[r²SCAN+rVV10] monoclinic RbInW2O8(100) in #13: depth of the valence band maximum below the vacuum level in semilocal DFT = 3.29 eV, semi-local DFT electron affinity (EA) = -0.34 eV
[r²SCAN+rVV10] 3C-SiC(110): depth of the valence band maximum below the vacuum level in semilocal DFT = 6.23 eV, semi-local DFT electron affinity (EA) = 4.56 eV; vs experiment: SiC (3C, F-43m): electron affinity = 4 eV; SiC (cubic, F-43m): ionisation energy = 7 eV (photoemission threshold)
[r²SCAN+rVV10] monoclinic TlBi5B10O24(010) in #7: depth of the valence band maximum below the vacuum level in semilocal DFT = 8.27 eV, semi-local DFT electron affinity (EA) = 5.74 eV
[r²SCAN+rVV10] triclinic SnMoO4F2(001) in #2: depth of the valence band maximum below the vacuum level in semilocal DFT = 9.77 eV, semi-local DFT electron affinity (EA) = 6.22 eV